DFT results

amorphous ZrO2, reaction Zr-O + HBr → Zr-Br + H-O of one molecule with one Zr-O bond, at one 1.96 Å bond picked for a low transition state, with the attacked Zr bonded to 6 O, and the leaving O to 2 Zr at an angle of 146° to the bond / PBE0-D3(BJ) on r2SCAN+rVV10 geometries (remark: a learned potential made the glass) / computed supercell bandgap at the Γ point prior to insertion of the molecule 6.01 eV / computed reactant-state energy gap of the cell at the Gamma point (molecule alongside) 5.75 eV / computed supercell bandgap at the Γ point in the transition state 5.67 eV / computed supercell band gap at Γ in the product state 5.43 eV